First-principles data

compound, space group, case, method, density of electronic states g(E) within roughly 0.2 eV on either side of the Fermi level [states/eV per atom]
Al4Ni3Ag, No. 115, +1.6% [001] uniaxial strain, SCAN, 0.320
Nb2Ru5Ni, No. 47, -, PBEsol, 0.910